At the LDA level, a neutral indium vacancy (V_{In}) in calcium palladium indium germanide Ca₃PdIn₃Ge₂ (P31m) (27-atom cell, chemical potentials of the pure elements) (remark: doubtful: it includes the strain energy of another functional's geometry) shows a formation energy of 1.81 eV. According to r²SCAN, a neutral Ge interstitial in La2Au3Al4Ge (P-4m2) (30-atom cell, from the pure elements) has a formation energy of 2.32 eV. At the LDA level, a neutral tin vacancy (V_{Sn}) (next to 1 Ge and 3 Sn) in Ge₆SiSn₅ (P1) (24-atom cell, chemical potentials of the pure elements) (remark: doubtful: it includes the strain energy of another functional's geometry) shows a formation energy of 1.61 eV. According to LDA, IrCoGa2 (P4/mmm) has a magnetic moment per atom of 0.00 μB/atom. At the r²SCAN level, Cl substituting for Te in rock-salt SnTe (Fm-3m) (1 in 16) shows a substitutional energy of 0.03 eV. At the HSE level, a neutral tellurium vacancy (V_{Te}) in CrKSeTe (R3m) (28-atom host supercell) shows a computed gap between the highest occupied and lowest unoccupied levels of 0.000 eV, a total spin magnetic moment of the cell of 23 μ_B and a largest single-site spin moment (m_max) of 3.650 μ_B. At the r²SCAN level, Sc5Bi4Te (I4/m) shows a density of states within about 0.4 eV of the Fermi energy of 0.364 states/eV per atom. At the HISS level, a neutral copper antisite on the silver site (Cu_{Ag}) in silver copper tin selenide Ag₂CuSnSe₄ (I4̄2m) (32-atom host supercell) shows a density of states within about 0.4 eV of the Fermi energy of 0.423 states/eV per atom.